First-principles data

We ran r2SCAN+rVV10 on a (10-11) slab of Cl3MnNa [R-3] (10.8 Å film) and found that its surface energy is 0.4 J/m².

When a (100) slab of Bi2Nb4Si [I4/mcm] (10.5 Å film) is calculated with HSE (remark: doubtful: it includes the strain energy of another functional's geometry), the surface energy is 1.5 J/m².

When the (110) surface of NbCrN [P4/nmm] (10.6 Å film) is calculated with PET-OMat-S (machine-learned potential), the surface energy is 1.6 J/m².

When a (11-20) slab of CrNaSe2 [R3m] (5.6 Å film) is calculated with rMS-RPBEl (remark: doubtful: it includes the strain energy of another functional's geometry), the surface energy is 0.6 J/m².

When a (110) slab of AlAsGaN [P2221] (7.1 Å film) is calculated with TM (remark: doubtful: it includes the strain energy of another functional's geometry), the surface energy is 0.4 J/m².

We ran SevenNet-0 (machine-learned potential) on a (10-10) slab of Al6MnSi2 [P-62m] (17.7 Å film) and found that its surface energy is 0.6 J/m².

When a (110) slab of Al2CoCu [Fm-3m] (10.2 Å film) is calculated with r2SCAN+rVV10, the surface energy is 1.8 J/m².

When a (10-11) slab of AgPt [R-3m] (7.2 Å film) is calculated with HSEsol (remark: doubtful: it includes the strain energy of another functional's geometry), the surface energy is 1.6 J/m².

We ran GGA-PBEsol on a (010) slab of AgLaSSrTe2 [Cmcm] (14.4 Å film) and found that its surface energy is 0.6 J/m².

We ran GGA-PBEsol on the (001) surface of FePt2Ni6 [C2/m] (7.2 Å film) and found that its surface energy is 2.6 J/m².

We ran HSE12s on a (010) slab of BrCsF2Sn [Cm] (7.1 Å film) (remark: doubtful: it includes the strain energy of another functional's geometry) and found that its surface energy is 0.1 J/m².

When a (110) slab of AgO8Pd4 [C2/m] (5.2 Å film) is calculated with AM05 (remark: doubtful: it includes the strain energy of another functional's geometry), the surface energy is 1.0 J/m².

We ran HISS on a (10-11) slab of Hf2Ir3Y2 [R-3m] (3.9 Å film) (remark: doubtful: it includes the strain energy of another functional's geometry) and found that its surface energy is 2.0 J/m².

When the (100) surface of In2GaTe3 [C2/m] (6.4 Å film) is calculated with r²SCAN, the surface energy is 0.4 J/m².

We ran r²SCAN on a (11-20) slab of AsClCu2 [P3m1] (8.3 Å film) and found that its surface energy is 0.2 J/m².

When a (100) slab of Ga2HfTi2 [P4/mbm] (3.6 Å film) is calculated with r²SCAN, the surface energy is 2.2 J/m².

We ran r²SCAN on a (010) slab of AgK2S4V [Fddd] (12.8 Å film) and found that its surface energy is 0.3 J/m².

We ran GGA-PBEsol on a (001) slab of Ca2N3P [Cmce] (11.2 Å film) and found that its surface energy is 1.2 J/m².

When the (110) surface of NH4At [P-43m] (6.2 Å film) is calculated with DFT-LDA (remark: doubtful: it includes the strain energy of another functional's geometry), the surface energy is 0.2 J/m².

We ran HISS on a (11-20) slab of AgCo3Ni2 [P-6m2] (3.8 Å film) (remark: doubtful: it includes the strain energy of another functional's geometry) and found that its surface energy is 1.2 J/m².

When the (111) surface of UIr3 [Pm-3m] (4.6 Å film) is calculated with LDA+SOC, the surface energy is 2.5 J/m².

We ran PET-MAD-S 1.6 (machine-learned potential) on a (10-11) slab of Ba2N [R-3m] (10.1 Å film) and found that its surface energy is 0.3 J/m².

We ran SevenNet-l3i5 (machine-learned potential) on a (0001) slab of Ga8MgNi6 [R-3] (9.6 Å film) and found that its surface energy is 1.0 J/m².

We ran r²SCAN on a (100) slab of KNi2P2Sb2 [Immm] (9.4 Å film) and found that its surface energy is 0.9 J/m².

We ran SevenNet-0 (machine-learned potential) on the (11-20) surface of PtNi2Cu3 [P-6m2] (6.4 Å film) and found that its surface energy is 1.6 J/m².

When a (110) slab of CrTiV2 [P4/mmm] (4.1 Å film) is calculated with HSE (remark: doubtful: it includes the strain energy of another functional's geometry), the surface energy is 2.4 J/m².

When a (010) slab of C2N2Ti5V3 [Cm] (10.2 Å film) is calculated with GGA-PBEsol, the surface energy is 2.7 J/m².

We ran HSE12 on the (10-10) surface of Sc2Ni3Si [P63/mmc] (4.3 Å film) (remark: doubtful: it includes the strain energy of another functional's geometry) and found that its surface energy is 1.8 J/m².

We ran rMS-RPBEl on a (110) slab of GaLa3O [P4/mmm] (8.0 Å film) (remark: doubtful: it includes the strain energy of another functional's geometry) and found that its surface energy is 0.6 J/m².

We ran HSEsol on the (100) surface of Ta3NbP4 [Imm2] (4.9 Å film) (remark: doubtful: it includes the strain energy of another functional's geometry) and found that its surface energy is 2.8 J/m².

We ran r²SCAN on a (101) slab of Nb2Pt [I4/mcm] (8.0 Å film) and found that its surface energy is 2.5 J/m².

When a (010) slab of C4Hf2NbW [C2/m] (4.7 Å film) is calculated with GGA-PBEsol, the surface energy is 3.5 J/m².